First-principles data

DD-RSH-CAM gives vanadium replacing Al in cubic Ga3AlP4 [P-43m, cubic] (atomically ordered alloy) (remark: this method missed its lab check on levels) a full width at half maximum of the emission band at 300 K for hole capture at charge -1 of 0.27 eV.